DFT results

r2SCAN ΔSCF on r2SCAN+rVV10 geometries gives a C atom (in C4H12NSi; bonded to 2 H, N and C; one of 2 alike) of the adsorbed product of the step SiH2(NEt2)2 → SiH2(NEt2)* + NEt2* on HfO2(-111) (monoclinic, clean surface) (at a coverage of 0.76/nm²) (remark: its lab check passed, but had no case like this; the product may have lower forms) a binding energy Eb of the carbon 1s level with respect to the vacuum level of the surface without adsorbates (calibrated to one measured line) of 291.22 eV.